First-principles data

Crystal  System  Theory  Remark  Result
amorphous SiO2 surface with an OH density of 4.1 nm⁻²  reaction O-H* + HfCl4 → O-HfCl3* + HCl at a full inhibitor layer of dichlorodimethylsilane (bound by SiMe2Cl2 + H* → SiC2H6Cl* + HCl; 2.8 per nm²), less one molecule per cell,, surface cell area 1.45 nm²  ωB97M-V//r2SCAN+rVV10  not checked against measurements; one patch of a glass that a learned potential made; the slab has a lower form  transition-state energy (relative to the separated reactants) -0.22 eV; activation barrier (from the adsorbed state) 0.79 eV; shift of the transition-state energy by the inhibitor (inhibited less uninhibited surface, each at its best site) 0.49 eV; reaction energy (from the separated reactants to the adsorbed products) -0.47 eV; reaction energy (from the separated reactants to the separated products) -0.34 eV
pristine Ru(0001)  reaction Hf(NMe2)4 → C8H23HfN4* + H* (by C-H scission; Hf(NMe2)4 = tetrakis(dimethylamido)hafnium) at a full inhibitor layer of butylamine (bound by BuNH2 → C4H10N* + ½ H2; 2.5 per nm²), less one molecule per cell,, surface cell area 1.57 nm²  r2SCAN+rVV10  not checked against measurements  transition-state energy (relative to the separated reactants) -1.51 eV; activation barrier (from the adsorbed state) 0.39 eV; shift of the transition-state energy by the inhibitor (inhibited less uninhibited surface, each at its best site) 2.07 eV; reaction energy (from the separated reactants to the adsorbed products) -2.52 eV